With r2SCAN+rVV10, we obtain for the reaction MoCl5 → MoCl4* + Cl* at a full inhibitor layer of butylphosphonic acid (bound by BuPO3H2 → PC4H10O3* + ½ H2; 5.4 per nm²) on clean Cu(111) surface (1.48 nm² cell) (remark: not checked against measurements; the inhibitors move aside, over an unknown barrier) a reaction energy (from the separated reactants to the adsorbed products) of 1.02 eV.
Calculations on the reaction O-Hf(NEt2)3* → O-HfH(NEt2)2* + EtN=CHMe (β-hydride elimination; following O-H* + Hf(NEt2)4 → O-Hf(NEt2)3* + HNEt2; the grafted Hf is bonded to one O and one OH of the surface) on α-cristobalite SiO₂(101) terminated by 4.9 non-geminal single silanol groups per nm² (1.63 nm² cell) with r2SCAN+rVV10 (remark: not checked against measurements; other bonds change too) yield a reaction energy (to the adsorbed products, before desorption) of 1.70 eV.
Calculations on the reaction [C2H3O2]* + Ru(chd)(CO)3 → [C2H3O2]Ru(chd)(CO)2* + CO (Ru(chd)(CO)3 = tricarbonyl(1,3-cyclohexadiene)ruthenium) at a full inhibitor layer of acetic acid (bound by AcOH + NH2* → C2H3O2* + NH3; 4.3 per nm²), less one molecule per cell, on NH₂/NH-terminated amorphous Si₃N₄ (4.3 NH₂/nm², 4.3 NH/nm²) (1.16 nm² cell) with optB88-vdW//r2SCAN+rVV10 (remark: not checked against measurements; its edge-sharing tetrahedra may be unusually reactive; one patch of a glass that a learned potential made; the slab has a lower form) yield a reaction energy (from the separated reactants to the adsorbed products) of 0.47 eV.
Calculations on the reaction cyclo[CCH2CH2CHCHCH2CH2CH]* + O* → cyclo[CCH2CH2CHCHCHCH2CH]* + OH* on Rh(211) with optB88-vdW//rev-vdW-DF2 (remark: not checked against measurements) yield a reaction energy (each species adsorbed separately) of -0.43 eV.
With r2SCAN+rVV10//rev-vdW-DF2, we obtain for the reaction CH2CCHCCH2* → CH2CCHCCH* + H* on Mo(111) (remark: not checked against measurements) a reaction energy (each species adsorbed separately) of -0.49 eV.
Calculations on formation of cyclo[CH₂CH₂CH₂CH₂CHCH]* and H* from cyclo[CH₂CH₂CH₂CH₂CH₂CH]* on the Ir(111) facet with r2SCAN+rVV10//rev-vdW-DF2 (remark: not checked against measurements) yield a reaction energy (each species adsorbed separately) of -0.24 eV.
With r2SCAN+rVV10//rev-vdW-DF2, we obtain for the reaction TiBr2* → TiBr* + Br* on Si-terminated C54-TiSi2(111) (remark: this method puts whole depositions too far uphill) a reaction energy (each species adsorbed separately) of 0.17 eV.
With RPBE//rev-vdW-DF2, we obtain for the reaction CHCHC* → CHC* + CH* on Ru(0001) (remark: not checked against measurements) a reaction energy (each species adsorbed separately) of -0.25 eV.
Calculations on the conversion of adsorbed Sc(C₂H₅)I₂ and adsorbed hydrogen into adsorbed ScI₂ and adsorbed C₂H₆ on Al/Sc-terminated Al₃Sc(111) with r2SCAN+rVV10//rev-vdW-DF2 (remark: this method puts whole depositions too far uphill) yield a reaction energy (each species adsorbed separately) of 0.12 eV.
Calculations on the etch step *Hf + *OH + HI(g) → *Hf-I + H2O(g) (HI turning OH into H2O) on aminated m-HfO₂(001) with 3.8 bridging NH₂ and 3.8 bridging OH per nm² (1.06 nm² cell) with RPBE//r2SCAN+rVV10 (remark: not checked against measurements; other bonds change too; the surface is metastable, as it has a lower form) yield a reaction energy (from the separated reactants to the separated products) of 0.64 eV, a reaction energy (from the separated reactants to the adsorbed products, before desorption) of -0.61 eV and a desorption energy of the gaseous product of 1.25 eV.
Calculations on the reaction Cl* + AsH3 → AsH2* + HCl on Si(100) (2×1) reconstructed surface with every dimer atom capped by one Cl (1.18 nm² cell) with r2SCAN+rVV10 (remark: not checked against measurements) yield a reaction energy (from the separated reactants to the separated products) of 0.32 eV.
Calculations on the reaction [CH3O]* + Hf(NMe2)4 → NMe2* + [CH3O]Hf(NMe2)3 (Hf(NMe2)4 = tetrakis(dimethylamido)hafnium) at a full inhibitor layer of trimethoxy(propyl)silane (bound by Si(nPr)(OMe)3 → SiC5H13O2* + CH3O*; 1.7 per nm²) on clean TiN(100) surface (1.78 nm² cell) with optB88-vdW//r2SCAN+rVV10 (remark: not checked against measurements; other bonds change too) yield a reaction energy (from the separated reactants to the adsorbed products) of -0.62 eV.
Calculations on the reaction Si-O + H2O → Si-OH + H-O of one molecule with one Si-O bond in HfSiO₄ glass (at one 1.62 Å bond picked as typical, with the attacked Si bonded to 4 O, and the leaving O to 2 Si at an angle of 133° to the bond) with r2SCAN on r2SCAN+rVV10 geometries (remark: the same calculation in r2SCAN+rVV10 missed its lab check on reaction energies; a learned potential made the glass; other bonds change too; the search is unsure in glasses with a metal) yield a reaction energy (from the free gas and the empty glass, negative if favourable) of 0.49 eV.
Calculations on the reaction Si-H + NH3 → Si-NH2 + H2 of one molecule with one Si-H bond in hydrogenated amorphous silicon carbonitride (SiCN:H) with 39% H (modelled as Si36N22C28H54) (at one 1.49 Å bond picked as typical, with the attacked Si bonded to 2 H and 2 C, and the leaving H to 1 Si) with PBE0-D3(BJ) on r2SCAN+rVV10 geometries (remark: the same calculation in r2SCAN+rVV10 missed its lab check on reaction energies; the glass is a bond-switching model; includes a lasting rearrangement of the glass) yield a reaction energy (from the free gas and the empty glass, with the by-product removed to the gas, negative if favourable) of -0.33 eV.
With optB88-vdW//rev-vdW-DF2, we obtain for the reaction SiCl2N(C(CH3)(NCH3))(CH3)* → Me-amd* + SiCl2* on Ni-terminated δ-Ni2Si(100) (axes b < a < c) (Me-amd: N,N'-dimethylacetamidinate) (remark: not checked against measurements) a reaction energy (each species adsorbed separately) of 0.26 eV.
With rev-vdW-DF2 on r2SCAN+rVV10 geometries, we obtain for the reaction Si-O + HCl → Si-Cl + H-O of one molecule with one Si-O bond in amorphous Si2N2O (at one 1.63 Å bond picked for a low transition state, with the attacked Si bonded to 3 O and 1 N, and the leaving O to 2 Si at an angle of 122° to the bond) (remark: the same calculation in r2SCAN+rVV10 missed its lab check on reaction energies; a learned potential made the glass; the attacked bond doesn't fully break) a reaction energy (from the free gas and the empty glass, negative if favourable) of 0.06 eV.
Calculations on the Ta(CH₃O)₃(NH₃)*-to-Ta(CH₃OH)(CH₃O)₂(NH₂)* step on an ε-TaN(101̄1) slab terminated by N atoms with RPBE//rev-vdW-DF2 (remark: this method puts whole depositions too far uphill) yield a reaction energy (each species adsorbed separately) of 0.45 eV.
With optB88-vdW//rev-vdW-DF2, we obtain for the reaction CH3CH(CH3)N* → CH3C(CH3)N* + H* on Ni/Si-terminated NiSi(111) (remark: not checked against measurements) a reaction energy (each species adsorbed separately) of -0.07 eV.
With r2SCAN+rVV10//rev-vdW-DF2, we obtain for the surface reaction SiF* + H* → HF* + Si* on the W(110) surface (remark: not checked against measurements) a reaction energy (each species adsorbed separately) of 2.12 eV.
With RPBE//rev-vdW-DF2, we obtain for the ligand detachment step on RuAl(100) with Al termination (Ru(CH₃C(CH₂)CH₃)Cl(CO)₃* → RuCl(CO)₃* + CH₃C(CH₂)CH₃*) (remark: this method puts whole depositions too far uphill) a reaction energy (each species adsorbed separately) of -0.56 eV.
Calculations on the reaction Al(N(CH3)2)3F* → Al(N(CH3)2)2F* + N(CH3)2* on Al-terminated γ-TiAl(110) with RPBE//rev-vdW-DF2 (remark: this method puts whole depositions too far uphill) yield a reaction energy (each species adsorbed separately) of -0.74 eV.
With ωB97M-V//r2SCAN+rVV10, we obtain for the reaction H* + H* → H2(g) (recombinative desorption) at two bonded surface atoms (Ga-H and N-H) on otherwise clean (112̄0)-oriented GaN surface (1.14 nm² cell) (remark: not checked against measurements) a reaction energy (to the separated products) of 1.29 eV, a reaction energy (to the adsorbed products, before desorption) of 1.13 eV and a desorption energy of the gaseous product of 0.16 eV.
With RPBE//rev-vdW-DF2, we obtain for the elementary step Si(CH₃)(CHCH₂)* → SiCH₃* + CH₂CH* on θ-CuAl₂(001) with Al termination (remark: not checked against measurements) a reaction energy (each species adsorbed separately) of -0.29 eV.
Calculations on the reaction 2 P (top layer) → P2(g) + a dimer vacancy (desorption of a group V dimer) at the two atoms of one dimer (bare P and bare P) on bare silicon (001) wafer surface, 2×1 reconstructed (2.36 nm² cell) with rev-vdW-DF2//r2SCAN+rVV10 (remark: not checked against measurements; its electronic state is in doubt) yield a reaction energy (to the separated products) of 4.71 eV.